{"compound": "gaseous PH2(NHMe)", "system": "name: (methylamino)phosphine", "method": "binary-encounter-Bethe (BEB) theory on Hartree-Fock orbitals with an ωB97M-V threshold", "remark": "not checked against measurements", "total ionisation cross section σ_ion for 10 eV electrons [Å²]": 0.109}
{"compound": "gaseous TiCl3(hmds)", "system": "name: (bis(trimethylsilyl)amido)trichlorotitanium", "method": "binary-encounter-Bethe (BEB) theory on Hartree-Fock orbitals with an ωB97M-V threshold", "remark": "not checked against measurements", "total ionisation cross section σ_ion for 10 eV electrons [Å²]": 0.0630, "total ionisation cross section σ_ion for 12 eV electrons [Å²]": 0.353, "total ionisation cross section σ_ion for 15 eV electrons [Å²]": 3.04, "total ionisation cross section σ_ion for 20 eV electrons [Å²]": 11.6, "total ionisation cross section σ_ion for 30 eV electrons [Å²]": 23.7, "total ionisation cross section σ_ion for 50 eV electrons [Å²]": 33.7}
{"compound": "gaseous B(SH)3", "system": "name: tris(sulfanyl)borane", "method": "binary-encounter-Bethe (BEB) theory on G0W0 levels//ωB97X-D3(BJ)", "remark": "not checked against measurements", "total ionisation cross section σ_ion for 10 eV electrons [Å²]": 0.0192, "total ionisation cross section σ_ion for 12 eV electrons [Å²]": 0.739, "total ionisation cross section σ_ion for 15 eV electrons [Å²]": 2.89, "total ionisation cross section σ_ion for 20 eV electrons [Å²]": 6.47, "total ionisation cross section σ_ion for 30 eV electrons [Å²]": 11.0, "total ionisation cross section σ_ion for 50 eV electrons [Å²]": 14.1}
{"compound": "gaseous PdCl2(PMe3)", "system": "name: dichloro(trimethylphosphine)palladium", "method": "binary-encounter-Bethe (BEB) theory on G0W0 levels//ωB97X-D3(BJ)", "remark": "not checked against measurements", "total ionisation cross section σ_ion for 10 eV electrons [Å²]": 0.273, "total ionisation cross section σ_ion for 12 eV electrons [Å²]": 1.66, "total ionisation cross section σ_ion for 15 eV electrons [Å²]": 4.87, "total ionisation cross section σ_ion for 20 eV electrons [Å²]": 10.8, "total ionisation cross section σ_ion for 30 eV electrons [Å²]": 19.0, "total ionisation cross section σ_ion for 50 eV electrons [Å²]": 25.4}
{"compound": "gaseous GaMe2(CH2Ph)", "system": "name: (benzyl)dimethylgallium", "method": "binary-encounter-Bethe (BEB) theory on G0W0 levels//ωB97X-D3(BJ)", "remark": "not checked against measurements", "total ionisation cross section σ_ion for 10 eV electrons [Å²]": 0.566, "total ionisation cross section σ_ion for 12 eV electrons [Å²]": 1.79, "total ionisation cross section σ_ion for 15 eV electrons [Å²]": 4.72, "total ionisation cross section σ_ion for 20 eV electrons [Å²]": 10.7, "total ionisation cross section σ_ion for 30 eV electrons [Å²]": 19.2, "total ionisation cross section σ_ion for 50 eV electrons [Å²]": 25.7}
{"compound": "gaseous W(CO)5", "system": "name: pentacarbonyltungsten", "method": "binary-encounter-Bethe (BEB) theory on G0W0 levels//ωB97X-D3(BJ)", "remark": "not checked against measurements", "total ionisation cross section σ_ion for 10 eV electrons [Å²]": 0.959, "total ionisation cross section σ_ion for 12 eV electrons [Å²]": 1.98, "total ionisation cross section σ_ion for 15 eV electrons [Å²]": 3.33, "total ionisation cross section σ_ion for 20 eV electrons [Å²]": 7.20, "total ionisation cross section σ_ion for 30 eV electrons [Å²]": 13.6, "total ionisation cross section σ_ion for 50 eV electrons [Å²]": 19.3}
{"compound": "gaseous SnHBr", "system": "name: bromohydridotin", "method": "binary-encounter-Bethe (BEB) theory on G0W0 levels//ωB97X-D3(BJ)", "remark": "not checked against measurements", "total ionisation cross section σ_ion for 10 eV electrons [Å²]": 0.213, "total ionisation cross section σ_ion for 12 eV electrons [Å²]": 1.17, "total ionisation cross section σ_ion for 15 eV electrons [Å²]": 3.10, "total ionisation cross section σ_ion for 20 eV electrons [Å²]": 5.67, "total ionisation cross section σ_ion for 30 eV electrons [Å²]": 8.41, "total ionisation cross section σ_ion for 50 eV electrons [Å²]": 9.74}
{"compound": "gaseous S(NHMe)(NEtMe)", "system": "name: (ethylmethylamido)(methylamido)sulfur", "method": "binary-encounter-Bethe (BEB) theory on G0W0 levels//ωB97X-D3(BJ)", "remark": "not checked against measurements", "total ionisation cross section σ_ion for 10 eV electrons [Å²]": 0.466, "total ionisation cross section σ_ion for 12 eV electrons [Å²]": 1.39, "total ionisation cross section σ_ion for 15 eV electrons [Å²]": 3.39, "total ionisation cross section σ_ion for 20 eV electrons [Å²]": 7.94, "total ionisation cross section σ_ion for 30 eV electrons [Å²]": 14.6, "total ionisation cross section σ_ion for 50 eV electrons [Å²]": 20.0}